Crystal & Symmetry & Method & Absorption of a small sphere in water (400 to 700 nm) [μm²/μm³] & Absorption of a small sphere in water (700 to 1350 nm) [μm²/μm³] \\
\hline
Co$_2$Fe$_3$ & R$\bar{3}$m & r2SCAN & 15 & 6.0 \\
Sn$_2$InPt$_2$ & P6$_3$/mmc & r2SCAN & 14 & 6.0 \\
Ca$_5$Ge$_5$Si$_2$ & C2/m & r2SCAN & 15 & 6.9 \\
Ag$_6$S$_2$F & C2/m & r2SCAN & 12 & 4.8 \\
HgAs$_2$ & C2/m & r²SCAN+rVV10 & 8.3 & 2.7 \\
Zn$_3$AuRhNiZr$_3$ & P$\bar{6}$ & r2SCAN & 13 & 5.2 \\
CoY & R$\bar{3}$m & r²SCAN+rVV10 & 18 & 6.3 \\
Al$_8$Cu$_3$Y$_3$ & Immm & r2SCAN & 11 & 4.6 \\
Sc2RuSn2 & C2/m & r2SCAN & 15 & 5.1 \\
GaHf$_2$ & P6$_3$/mmc & r2SCAN & 12 & 5.4 \\
Sr2MgAg3Sn4 & P-4m2 & r2SCAN & 19 & 7.5 \\
AlNi$_9$Mn$_2$ & P4/mmm & r2SCAN & 12 & 4.8 \\
Ag$_2$Mg$_{10}$La & Fmmm & r2SCAN & 14 & 3.3 \\
Al$_6$PdNi$_5$ & Cmmm & r2SCAN & 20 & 9.3 \\
Co$_2$FeMn & P4/mmm & r2SCAN & 11 & 5.0 \\
PdSc$_6$As$_2$Se$_3$ & C2/m & r2SCAN & 15 & 13 \\
AlYLa$_2$O & P4/mmm & r2SCAN & 21 & 4.5 \\
Cu$_6$KP$_2$ & P4/mmm & r2SCAN & 23 & 11 \\
Cu$_4$ZrHf$_2$Si$_4$ & Immm & r2SCAN & 10 & 5.4 \\
gupeiite (Fe$_3$Si) & - & r2SCAN & 14 & 6.9 \\
VTiC$_2$ & R$\bar{3}$m & r2SCAN & 9.5 & 7.3 \\
In$_2$Zn$_3$La$_3$ & Cmcm & r2SCAN & 18 & 4.9 \\
CaZn2Al3 & P6/mmm & r2SCAN & 11 & 3.9 \\
HfTiMoAl & F-43m & r2SCAN & 11 & 3.7 \\